{"formula": "C", "sg": "Fd-3m", "case": "Ag on C's site, charge +2, spin 1/2, about C3v symmetry, nucleus: C with 4 C at 1.53 to 1.56 Å, 2.55 Å from the atom with the most spin, mean of 6 alike", "xc": "r²SCAN on HSE06 geometries", "remark": "in a test radical the isotropic part was over 25% off the all-electron value", "isotropic ¹³C hyperfine coupling constant [MHz]": 6.59, "b(¹³C) (where A∥ = a + 2b) [MHz]": 1.38}